Calculated properties

- H_i near the amorphous SiO<sub>2</sub>/amorphous InGaZnO<sub>4</sub> interface, model 2, distance to interface 1 = 3.1 Å, in a-InGaZnO<sub>4</sub>, CN(O) = 1 at q = +1, CN(Zn) = 1 at q = -1: DFT-HSE06 (remark: one site in one model; its depth differs with its charge) net spin moment, q = -1 0.00 Bohr magnetons, length of the shortest bond formed by the H atom, with Zn, charge state -1 1.56 Å, IAO-based partial atomic charge on H at total charge -1 -0.40 e
- interstitial Fe inside the layer in free-standing monolayer 2H-MoTe2: DFT-HSE06 (remark: the spin is unsure; may be a broken-symmetry spin state; such sites, shapes and spins missed their lab check) net magnetic moment from spin at q = -2 4 Bohr magnetons
- an O vacancy near the interface of SiO2 on Si0.75Ge0.25(110) strained to Si, 0.9 Å into the amorphous SiO2 from interface 2, at a site bonded to 2 Si: DFT-HSE06 (remark: one site in one model) net spin moment, q = 0 0.00 Bohr magnetons, nearest Si–Si spacing across the vacancy for q = 0 2.54 Å
- Fe on Pt's site in free-standing monolayer 1T-PtSe2: DFT-HSE06 (remark: may be a broken-symmetry spin state; such sites, shapes and spins missed their lab check) net magnetic moment from spin at q = 0 2 Bohr magnetons